[r2SCAN with HSE06 band edges] MoRh3 contact on InAs(001) (remark: this method failed its lab check): electron injection barrier = -0.26 eV, hole injection barrier = 0.51 eV
[r2SCAN+rVV10 with HSE06 band edges] TaO2(101) contact on BaZnF4(110) (remark: this method failed a lab check: a barrier's change between two metals on one substrate): electron injection barrier = 0.80 eV, hole injection barrier = 6.36 eV